Calculated properties

We ran DFT-r2SCAN on IrPdCuGa (#216) (at 5 gigapascals) and found that its mean atomic volume is 13.2 Å3/atom.
When RbCu3SSe (#156) is calculated with MS0, the mean atomic volume is 26.1 Å3/atom.
When IrIn2 (#140) is calculated with DFT-PBEsol, the mean atomic volume is 19.6 Å3/atom.
When ZrVGe (#129) is calculated with OFR2, the mean atomic volume is 16.6 Å3/atom.
When Sc3Co2Ga (#123) (-1.2% axial strain in the [001] direction) is calculated with PET-OMat-S (machine-learned potential), the mean atomic volume is 16.5 Å3/atom.
We ran PET-MAD-S 1.6 (machine-learned potential) on In4As2NP (#8) (at 1 gigapascals) and found that its mean atomic volume is 23.7 Å3/atom.
We ran DFT-r2SCAN on Os2S5 (C2/m) and found that its mean atomic volume is 20.4 Å3/atom.
We ran DFT-r2SCAN on HfNb3CN3 (Pm-3m) and found that its mean atomic volume is 11.1 Å3/atom.
We ran DFT-r2SCAN on K2CdBrCl3 (#8) and found that its mean atomic volume is 29.1 Å3/atom.
When K2AlO2F (#164) is calculated with BEEF-vdW, the mean atomic volume is 13.5 Å3/atom.
When Ca2PF (Pmmn) is calculated with r2SCAN+D4, the mean atomic volume is 21.0 Å3/atom.
When MgZr2Rh (#99) is calculated with MS-B86bl, the mean atomic volume is 19.8 Å3/atom.
When Zr3Ti3Zn2Si (P-62m) is calculated with DFT-PBEsol, the mean atomic volume is 17.6 Å3/atom.
We ran DFT-r2SCAN on ordered Mg0.75Zn0.25O (#47) (at 8 gigapascals) and found that its mean atomic volume is 9.0 Å3/atom.
We ran DFT-PBEsol on L12 PtPd3 (Pm-3m) and found that its mean atomic volume is 14.6 Å3/atom.
We ran DFT-r2SCAN on LaRuGe (#194) and found that its mean atomic volume is 22.4 Å3/atom.